DFT results

[DFT-PBEsol] hcp Mg (P63/mmc), +2% biaxial strain in the (0001) plane, other dimensions held: mean distance to the nearest neighbour = 3.169 Å, shortest distance from Mg to its first shell of neighbours = 3.169 Å, longest distance from Mg to its first shell of neighbours = 3.252 Å
[DFT-PBE] α-GaPO4 (P3121), -1.5% uniaxial strain along [11-20], other dimensions held: mean distance to the nearest neighbour = 1.595 Å, shortest distance from O to its first shell of neighbours = 1.546 Å, longest distance from O to its first shell of neighbours = 1.547 Å
[DFT-PBEsol] Al4Ni2Ti3 (C222), using the W3Ni2Al4 cell parameters: mean distance to the nearest neighbour = 2.539 Å, mean distance from the Ti site to its first shell of neighbours = 2.719 Å
[DFT-PBE] GeTiO4 (F-43m), using the GeSiO4 cell parameters: mean distance to the nearest neighbour = 1.654 Å, mean distance from the Ti site to its 4 nearest neighbours = 1.699 Å
[DFT-PBEsol] Fe4V4CO (Pmmm), using the Mn4Fe4CO cell parameters: mean distance to the nearest neighbour = 2.036 Å, mean distance from the V site to its 2 nearest neighbours = 1.887 Å
[rev-vdW-DF2] Ge8SSe3Te4 (Pm), +2.4% uniaxial deformation along [010], cell otherwise fixed: mean distance to the nearest neighbour = 2.625 Å, shortest distance from S to its first shell of neighbours = 2.412 Å, longest distance from S to its first shell of neighbours = 2.585 Å
[DFT-r2SCAN] Sn4ZnMgO10 (Amm2), under biaxial strain of +2% in the (001) plane, other dimensions fixed: mean distance to the nearest neighbour = 2.032 Å, shortest distance from Zn to its first shell of neighbours = 1.965 Å, longest distance from Zn to its first shell of neighbours = 2.392 Å
[DFT-PBEsol] trigonal Mg3Sb2, under biaxial strain of -3% in the (10-10) plane, other dimensions fixed: mean distance to the nearest neighbour = 2.824 Å, shortest distance from Sb to its first shell of neighbours = 2.783 Å, longest distance from Sb to its first shell of neighbours = 3.051 Å
[DFT-PBE] Co3Fe (Pmm2), under biaxial strain of -3% in the (010) plane, other dimensions fixed: mean distance to the nearest neighbour = 2.413 Å, shortest distance from Fe to its first shell of neighbours = 2.418 Å, longest distance from Fe to its first shell of neighbours = 2.496 Å
[DFT-r2SCAN] MoW2ZrN4 (P3m1), +3% uniaxial deformation along [11-20], cell otherwise fixed: mean distance to the nearest neighbour = 2.195 Å, shortest distance from W to its first shell of neighbours = 2.175 Å, longest distance from W to its first shell of neighbours = 2.229 Å
[DFT (LDA)] alpha-Ti (P63/mmc), -2.4% biaxial strain in the (10-10) plane, other dimensions held: mean distance to the nearest neighbour = 2.725 Å, shortest distance from Ti to its first shell of neighbours = 2.725 Å, longest distance from Ti to its first shell of neighbours = 2.847 Å
[DFT-PBEsol] NbEr (P-6m2), using the ErHf cell parameters: mean distance to the nearest neighbour = 3.225 Å, mean distance from the Nb site to its 12 nearest neighbours = 3.244 Å
[DFT-r2SCAN] Sc2AlIn3N6 (C2/m), +1.12% shear strain between [100] and [010]: mean distance to the nearest neighbour = 2.182 Å, shortest distance from Sc to its first shell of neighbours = 2.221 Å, longest distance from Sc to its first shell of neighbours = 2.265 Å
[PBE+D3(BJ)] WNbS2Se2 (P-6m2), under biaxial strain of +2% in the (0001) plane, other dimensions fixed: mean distance to the nearest neighbour = 2.515 Å, shortest distance from Nb to its first shell of neighbours = 2.480 Å, longest distance from Nb to its first shell of neighbours = 2.480 Å
[DFT-PBEsol] SnHfS4, sheet: mean distance to the nearest neighbour = 2.540 Å, height between the outermost atoms = 2.924 Å, lattice constant a = 3.614 Å, lattice constant b = 6.341 Å, mean distance from the Hf site to its 6 nearest neighbours = 2.549 Å
[DFT-r2SCAN] Hg5SSe2Te2 (Imm2), using the Cd5SSe2Te2 cell parameters: mean distance to the nearest neighbour = 2.678 Å, mean distance from the Hg site to its 4 nearest neighbours = 2.710 Å
[DFT-PBE] GaSrGeH (P3m1) (remark: doubtful): mean distance to the nearest neighbour = 2.160 Å, shortest distance from H to its first shell of neighbours = 1.804 Å, longest distance from H to its first shell of neighbours = 1.804 Å
[DFT-PBEsol] NbWSi2 (Immm), using the TiNbSi2 cell parameters: mean distance to the nearest neighbour = 2.572 Å, mean distance from the W site to its 12 nearest neighbours = 2.784 Å
[DFT-PBEsol] Ge2Bi3SbTe8, sheet, biaxially strained in plane by +3%: mean distance to the nearest neighbour = 3.004 Å, height between the outermost atoms = 10.59 Å, shortest distance from Bi to its first shell of neighbours = 3.047 Å, longest distance from Bi to its first shell of neighbours = 3.269 Å
[DFT-r2SCAN] NiSe (P42/mmc), +3% uniaxial strain along [001], other dimensions held: mean distance to the nearest neighbour = 2.344 Å, shortest distance from Ni to its first shell of neighbours = 2.344 Å, longest distance from Ni to its first shell of neighbours = 2.344 Å
[DFT-PBEsol] MoSnSe3S, sheet: mean distance to the nearest neighbour = 2.494 Å, height between the outermost atoms = 3.380 Å, lattice constant a = 3.357 Å, lattice constant b = 6.480 Å, mean distance from the Sn site to its 6 nearest neighbours = 2.745 Å
[DFT-r2SCAN] SnSiO4 (Cmmm), under +2.25% shear between [001] and [010]: mean distance to the nearest neighbour = 1.827 Å, shortest distance from Sn to its first shell of neighbours = 2.013 Å, longest distance from Sn to its first shell of neighbours = 2.071 Å
[DFT-PBEsol] TiPtSTe3, sheet, +1.5% biaxial strain in its plane: mean distance to the nearest neighbour = 2.536 Å, height between the outermost atoms = 3.383 Å, shortest distance from S to its first shell of neighbours = 2.368 Å, longest distance from S to its first shell of neighbours = 2.487 Å
[DFT-PBEsol] MoTaC2 (Pmm2), using the WMoC2 cell parameters: mean distance to the nearest neighbour = 2.171 Å, mean distance from the Ta site to its 6 nearest neighbours = 2.208 Å